Calculated properties

* subsurface F_i in RuAl(100) (Al termination), adsorbate density 5.6 F nm⁻² (4/cell), lowest-energy subsurface position of the weakest-bound atom for depths down to 2.15 Å, remaining adsorbates on the surface: rev-vdW-DF2 (remark: metastable, as a structure with another adatom moved lies lower) F height above the topmost atoms of the clean surface -2.42 Å, minimum F–Al interatomic distance 1.88 Å, minimum F–Ru interatomic distance 2.15 Å, nearest-neighbor F–F distance between this atom and the rest of the layer 5.75 Å, QTAIM charge of F -0.95 e
* transition-state structure for F diffusing into TiSi(210) (Si/Ti termination), axes b < c < a, 1.0 F atoms/nm², between its most stable site on the surface and that up to 2.15 Å deep: rev-vdW-DF2 F height above the topmost atoms of the clean surface -1.16 Å, minimum F–Ti interatomic distance 2.00 Å, minimum F–Si interatomic distance 2.36 Å, QTAIM charge of F -0.87 e
* subsurface F_i in PtSi(011) (Si termination), b < a < c setting, least strongly bound F of an adlayer of 10.1 nm⁻² (8/cell), others kept on the surface, lowest-energy subsurface site ≤ 2.37 Å deep: rev-vdW-DF2 (remark: the layer reconstructs the surface, and other reconstructions may be lower; metastable, as a structure with a displaced host atom lies lower) F height above the topmost atoms of the clean surface -2.46 Å, minimum F–Si interatomic distance 1.75 Å, nearest-neighbor F–F distance between this atom and the rest of the layer 4.58 Å, QTAIM charge of F -0.86 e
* subsurface interstitial F under the Sc-terminated ScSi(010) surface, axes c < a < b, the most weakly bound atom of an adsorbed layer of 10.3 F atoms/nm² (6 per cell), with the others left on the surface, most stable site 2.15 to 4.3 Å deep: rev-vdW-DF2 F height above the topmost atoms of the clean surface -3.58 Å, minimum F–Sc interatomic distance 2.16 Å, minimum F–Si interatomic distance 2.60 Å, nearest-neighbor F–F distance between this atom and the rest of the layer 5.61 Å, QTAIM charge of F -0.88 e